compound, case, theory, remark, Ea [eV], "activation barrier for the reverse reaction, starting from the adsorbed products [eV]"
β-Si3N4(0001) functionalized with 6.0 NH2 and 6.0 NH per square nanometer, "reaction N-H* + N-Ta(NH2)4* → (N)2Ta(NH2)3* + NH3 (condensation; following N-H* + TaCl5 → N-TaCl4* + HCl and then N-TaCl4* + NH3 → N-TaCl3(NH2)* + HCl and then N-TaCl3(NH2)* + NH3 → N-TaCl2(NH2)2* + HCl and then N-TaCl2(NH2)2* + NH3 → N-TaCl(NH2)3* + HCl and then N-TaCl(NH2)3* + NH3 → N-Ta(NH2)4* + HCl; the grafted Ta is bonded to one NH of the surface), calculated in a cell of 1.50 square nanometers", rev-vdW-DF2//r²SCAN+rVV10, not checked against measurements; may be largely strain, 1.08, 0.55